Simulation summary

tetragonal Ba2AlNbO6 (space group P4/mmm); GGA-PBE; Hill shear modulus 100.1 GPa; Hill-averaged Young's modulus 246.0 GPa; C11 286.8 GPa; C12 100.2 GPa; C13 99.56 GPa
CdHg2Te3 (space group C2), +3% uniaxial strain along [100]; r2SCAN meta-GGA; elastic strain energy 2.665 meV per atom; uniaxial stress (+ tensile, − compressive) 0.883 GPa
CdI2-type SnSe2, uniaxially strained by +2.25% along [11-20]; GW (G0W0@PBE); calculated E_g 0.49 eV; vs lab value: SnSe2 (P-3m1): band gap = 1.0 eV (n-type)
monoclinic CrTiCN (space group Cm), +1.5% isotropic strain within the (001) plane; r2SCAN+rVV10; net magnetization 0.00 Bohr magnetons per atom
SnBiSbTe4, sheet, biaxial strain ε_∥ = -3%; PW91; CBM depth below vacuum 3.96 eV
tetragonal ordered Ge0.75Sn0.25S0.5Te0.5 (space group P4/mmm), at a pressure of 0.5 GPa; GGA-PBEsol; V/N 24.0 Å3/atom
orthorhombic TiNbAl2 (space group Pmmm); GGA-PBEsol (remark: without LO-TO splitting); highest optical phonon frequency at Γ 318 cm⁻¹
monoclinic ordered Mg0.25Zn0.75O (space group Pm), shear strain of +4.5% between the [100] and [001] directions; DFT-LDA; hole effective mass (harmonic mean over directions) 0.611 mₑ; elastic strain energy 2.823 meV per atom; shear component of the stress tensor 1.740 GPa
TiW (space group P21/m), +1.5% biaxial strain in the (001) plane; r2SCAN meta-GGA; density of states within about 0.2 eV of the Fermi energy 1.072 states/eV per atom; average v_F 3.464 10⁵ m/s; elastic strain energy 5.442 meV per atom; average of the two in-plane principal stresses (tension taken as positive) 3.653 GPa
monoclinic Ge3Si2C (space group Cm), shear strain of +4.5% between the [001] and [010] directions; GFN1-xTB (tight binding) (remark: doubtful: the cells may differ in a second way, such as a distortion that only some of them made, so their differences needn't come from the stated change); calculated E_g 0.00 eV
cubic Sn2BiTaO6 (space group Fm-3m), at the lattice parameters of Pb2BiTaO6; GGA-PBE; mean NN distance 2.230 Å; ⟨d_NN⟩ (Sn site, 12-fold coordination) 3.041 Å
rhombohedral WNbCSi (space group R3m), +3.6% (0001) biaxial strain, out-of-plane dimension fixed; r2SCAN meta-GGA; mean NN distance 2.312 Å; shortest Si–neighbor distance in the first coordination shell 2.724 Å; first-shell Si bond distance (max.) 3.242 Å
orthorhombic PdNiSi2 (space group Pmn21), uniaxial strain ∥ [001]: +3%, transverse dimensions constant; GGA-PBEsol; calculated E_g 0.00 eV
Cd4SeTe3 (space group Pmm2); DFT-LDA; calculated direct gap E_g,dir 0.451 eV
hexagonal AuC6 (space group P6/mmm); r2SCAN+SOC (remark: doubtful: it relaxed to a cell whose proportions differ from the given one's by over 8%); density of states within about 0.2 eV of the Fermi energy 0.178 states/eV per atom
CdI2-type FeCl2, -1% isotropic strain within the (0001) plane; DFT-LDA; density of states within about 0.2 eV of the Fermi energy 0.792 states/eV per atom; average v_F 1.456 10⁵ m/s; spin polarization around the Fermi energy -100 %; maximum site-projected spin moment 3.470 Bohr magnetons; vs lab value: unstrained FeCl2 (R-3m): ordered moment = 4.2 μB (for Fe, 4.2 K)